First-principles data

crystal	symmetry	case	method	remark	result
h-BN	-	(V_N + Si_B) complex, at the measured lattice, charge -2, atom: Si with 2 N at 1.93 to 1.96 Å and 3 B at 1.94 to 2.29 Å, part of the defect	PBEsol ΔSCF on r2SCAN geometries	such values missed their lab check; the frozen core may make Si's shifts 10 to 20% too large	Si 2p BE shift referenced to the silicon-on-boron defect with charge +1 -6.03 eV
SiO2 on the polar faces of GaN	-	Si atom (bonded to 4 O at 1.58 to 1.69 Å; 2.3 Å from the defect's centre; 2.4 Å into the amorphous SiO2 from the interface at the N face (000-1) of GaN) at interstitial H (charge +1; 3.4 Å into the amorphous SiO2 from the interface at the N face (000-1) of GaN) in a stack	HSE06 ΔSCF	atoms' shifts narrowly missed their lab check; one small model of the interface; the frozen core made Si's shifts 12% too large in test molecules	Si 2p XPS peak shift toward higher binding energy from the average position inside the amorphous SiO2 before the defect is introduced 0.74 eV
Si3N4/Si(001)	-	Si atom (bonded to 3 Si at 2.33 to 2.38 Å; 2.3 Å from the defect's centre; 2.6 Å into the Si from the interface) at interstitial H (charge -1; 1.0 Å into the Si from the interface) in a stack	r2SCAN ΔSCF on HSE06 geometries	atoms' shifts narrowly missed their lab check; one small model of the interface; the frozen core made Si's shifts 12% too large in test molecules	ΔBE (Si 2p, same atom, with defect minus without) -0.88 eV
SiO2-capped Si0.75Ge0.25(001) pseudomorphically strained to silicon	-	Si atom (bonded to 4 Si at 2.35 to 2.37 Å; 2.4 Å from the defect's centre; 2.0 Å into the Si0.75Ge0.25 from the interface) at a Si vacancy (charge -1; spin moment 1 μB; 3.4 Å into the Si0.75Ge0.25 from the interface) in a stack	r2SCAN ΔSCF on HSE06 geometries	atoms' shifts narrowly missed their lab check; one small model of the interface; the alloy is an ordered stand-in; the mean of any spin-split line; atoms move off their sites; a bond of the stack has broken; the defect has rebonded away from its first site; the frozen core made Si's shifts 12% too large in test molecules	Si 2p binding energy minus its average over interior sites of the Si0.75Ge0.25 without the defect -0.65 eV
Si3N4/GaN stack with interfaces on the polar GaN faces	-	Si atom (bonded to 3 N at 1.73 to 1.77 Å and 1 Si at 2.38 Å; 1.4 Å from the defect's centre; 5.7 Å into the amorphous Si3N4 from the interface at the N face (000-1) of GaN) at an N vacancy (charge +1; 5.3 Å into the amorphous Si3N4 from the interface at the N face (000-1) of GaN) in a stack	PBEsol ΔSCF on HSE06 geometries	atoms' shifts narrowly missed their lab check; one small model of the interface; includes a wider rearrangement of the stack; atoms move off their sites; a bond of the stack has broken; the frozen core made Si's shifts 12% too large in test molecules	Si 2p XPS peak shift toward higher binding energy from the average position inside the amorphous Si3N4 before the defect is introduced -0.58 eV; initial-state Si 2p CLS vs. the mean line of the defect-free a-Si3N4 interior -0.26 eV; final-state relaxation component of the silicon 2p photoemission shift from the average line inside the amorphous Si3N4 before the defect is introduced -0.32 eV
SiO2 on Si(001) under 1.5% biaxial tension	-	Si atom (bonded to 4 Si at 2.36 to 2.63 Å; 2.1 Å from the defect's centre; 3.4 Å into the Si from the interface) at a Si vacancy (charge -1; spin moment 1 μB; 2.1 Å into the Si from the interface) in a stack	HSE06 ΔSCF	atoms' shifts narrowly missed their lab check; one small model of the interface; the mean of any spin-split line; atoms move off their sites; the frozen core made Si's shifts 12% too large in test molecules	Si 2p core-level shift relative to the mean binding energy inside defect-free Si -0.89 eV
SiO2 film on (1-100)-oriented 4H-SiC	-	Si atom (bonded to 4 O at 1.58 to 1.81 Å; 3.9 Å from the defect's centre; 3.0 Å into the amorphous SiO2 from the interface) at an O vacancy (charge +1; spin moment 1 μB; 4.6 Å into the amorphous SiO2 from the interface) in a stack	r2SCAN ΔSCF on HSE06 geometries	atoms' shifts narrowly missed their lab check; one small model of the interface; the mean of any spin-split line; atoms move off their sites; the frozen core made Si's shifts 12% too large in test molecules; not converged with the cell's size	ΔBE (Si 2p, same atom, with defect minus without) 0.80 eV
a-Al2O3/a-SiO2 stack	-	Si atom (bonded to 3 O at 1.61 to 1.72 Å; 1.4 Å from the defect's centre; 6.5 Å into the amorphous SiO2 from the other interface) at an O vacancy (charge 0; 5.9 Å into the amorphous SiO2 from the interface) in a stack	r2SCAN ΔSCF on HSE06 geometries	atoms' shifts narrowly missed their lab check; one small model of the interface; the frozen core made Si's shifts 12% too large in test molecules	Si 2p XPS peak shift toward higher binding energy from the average position inside the amorphous SiO2 before the defect is introduced -0.55 eV
HfO2/Si(001)	-	Si atom (bonded to 1 O at 1.67 Å and 2 Si at 2.38 Å; 2.1 Å from the defect's centre; 1.9 Å into the Si from the interface) at a Si vacancy (charge 0; 0.4 Å into the Si from the interface) in a stack	PBEsol ΔSCF on HSE06 geometries	atoms' shifts narrowly missed their lab check; one small model of the interface; the frozen core made Si's shifts 12% too large in test molecules	Si 2p core-level shift relative to the mean binding energy inside defect-free Si 1.04 eV; initial-state (IS) core-level shift ΔE_IS of Si 2p, with the mean binding energy inside the defect-free silicon taken as zero 1.04 eV; ΔBE(Si 2p), final-state term, w.r.t. mean line inside defect-free Si 0.00 eV
orthorhombic Hf0.5Zr0.5O2(100)/amorphous SiO2 stack	-	Si atom (bonded to 2 O at 1.65 to 1.74 Å, 1 Hf at 2.60 Å and 1 Zr at 2.76 Å; 1.0 Å from the defect's centre; 0.1 Å into the amorphous SiO2 from the interface) at an O vacancy (charge -2; 0.4 Å into the orthorhombic Hf0.5Zr0.5O2 from the interface) in a stack	HSE06 ΔSCF	atoms' shifts narrowly missed their lab check; one small model of the interface; the alloy is an ordered stand-in; the frozen core made Si's shifts 12% too large in test molecules	ΔBE (Si 2p, same atom, with defect minus without) -4.15 eV
CuAu-I ordered InGaAs2	P-4m2	(V_Ga + Si_In) complex, In and Ga in alternate (001) planes (the real alloy is mostly random), charge -2, atom: Si with 4 As at 2.36 to 2.44 Å, part of the defect	r2SCAN ΔSCF	such values missed their lab check; one k-point can split like atoms by about 0.3 eV; the frozen core may make Si's shifts 10 to 20% too large	Si 2p BE shift referenced to the silicon-on-gallium defect with charge +1 -0.89 eV; Si 2p initial-state CLS vs. Si_Ga (q = +1) -0.90 eV; core-hole screening contribution to the Si 2p binding-energy shift with respect to substitutional Si_Ga with charge +1 0.01 eV
sinoite (Si2N2O)	-	V_N center, charge +3, atom: Si with 2 O at 1.59 to 1.93 Å, 2 N at 1.68 to 1.70 Å and 1 Si at 2.45 Å, 2.7 Å from the defect	HSE06 ΔSCF on r2SCAN geometries	such values missed their lab check; metastable, as the same atoms form a lower defect; a lower, rearranged state exists; the frozen core may make Si's shifts 10 to 20% too large	Si 2p BE shift vs. pristine crystal 2.62 eV